First-principles data

r²SCAN+rVV10 predicts that Cd5MnS5Se (P3m1) (at 0.5 GPa) has a volume of 24.8 Å³/atom.